| Compound | Theory | 2p core-level shift (CLS) of the right-hand silicon atom [eV] |
|---|---|---|
| O-bridged dimer HO-Si-O-Si-H | Quantum ESPRESSO (PBE, equivalent core) | 1.23 |
| Cl–Si(O)(O)–Si–Cl dimers at −0.5% strain | VASP (PBE, half hole) | 1.01 |